crystal & symmetry & system & method & remark & result \\
\hline
rhombohedral LaAlO3 & R-3c & Li on Al's site & r²SCAN & - & distance from the Li atom to its nearest neighbour, O (charge 0) 1.84 Å; displacement of the Li atom from the lattice site (charge 0) 0.24 Å; distance from the Li atom to its nearest neighbour, O (charge -1) 1.94 Å; displacement of the Li atom from the lattice site (charge -1) 0.06 Å; distance from the Li atom to its nearest neighbour, O (charge -2) 2.00 Å; displacement of the Li atom from the lattice site (charge -2) 0.01 Å \\
tetragonal PbTiO3 & P4mm & Li on Ti's site & HSE & this charge state isn't settled & distance from the Li atom to its nearest neighbour, O (charge -1) 2.00 Å; displacement of the Li atom from the lattice site (charge -1) 0.19 Å; distance from the Li atom to its nearest neighbour, O (charge -3) 1.94 Å; displacement of the Li atom from the lattice site (charge -3) 0.21 Å \\